Computed values

HSE06 on r²SCAN geometries gives an O atom (bonded to 1 In, 1 Ga and 2 Zn; 3.47 Å from the defect) at interstitial H (charge +1; as a hydroxyl; nearest metals Ga at 2.3 Å, Zn at 2.6 Å, Zn at 2.7 Å, Ga at 2.9 Å and In at 3.1 Å) in InGaZnO4 (amorphous, low density, 5.53 g/cm³) (remark: such values missed their lab check; a learned potential made the glass) a ¹⁷O NMR quadrupolar coupling parameter C_Q of 3.62 MHz.